Calculated properties

monoclinic CrRh₈Pt₂ intermetallic (space group C2/m) by r²SCAN -> plasma energy 5.54 eV, rms electron group velocity at EF 3.90 ×10⁵ m/s, ρλ 6.98 ×10⁻¹⁶ Ω m², lowest plasma frequency ωp 5.30 eV, largest principal value of ωp 5.72 eV, product of bulk resistivity and mean free path (ρ0λ) along the optimal axis 6.71 ×10⁻¹⁶ Ω m²
SrLaAuZn (space group F-43m) by r²SCAN -> CIELAB lightness L* 84, colour parameter a* -6, b* coordinate in CIELAB colour space 12, metric chroma C*ab 13
LiRaP (space group Pnma) by r²SCAN+rVV10 -> average partial charge on lithium by Bader partitioning 0.86 e, average partial charge on radium by Bader partitioning 1.30 e, average partial charge on phosphorus by Bader partitioning -2.16 e
triclinic thallium uranium tantalum oxide (Tl₂U₃TaO₁₂) (space group P1̄) by r²SCAN+U -> dNN(Ta–O) 1.98 Å, dNN(U–O) 2.02 Å, dNN(Tl–O) 2.77 Å